Simulation summary

PET-MAD-S 1.6 (machine-learned potential) run on KAg3Cl5F (Amm2) (remark: doubtful: the cell and its end members may not have kept one structure) finished: mixing enthalpy with respect to Cmmm KAg3Cl6 and Cmmm KAg3F6 = 16.27 meV atom⁻¹